Simulation summary

r2SCAN run on MgInAlS4 (space group I-4) finished: energy above competing phases = 30 meV/atom
r2SCAN run on B1 CdS finished: energy above competing phases = 80 meV/atom
HSE06 run on Ag2AuIrS4 (space group Pbam) finished: energy above competing phases = 31 meV/atom
r²SCAN+U run on FeMoO3 (space group R-3) finished: energy above competing phases = 15 meV/atom
r2SCAN run on PtAu3H (space group P3m1) finished: energy above competing phases = 36 meV/atom, states at Fermi level = 0.26 per eV per atom
r2SCAN run on Hf2ZrB2C2 (space group R3m) finished: energy above competing phases = 46 meV/atom, states at Fermi level = 0.15 per eV per atom
r2SCAN run on PbBi6O12 (space group P-1) (remark: with spin-orbit coupling) finished: energy above competing phases = 44 meV/atom
r²SCAN+rVV10 run on Tl4Ge8S3 (space group P-3m1) finished: energy above competing phases = 40 meV/atom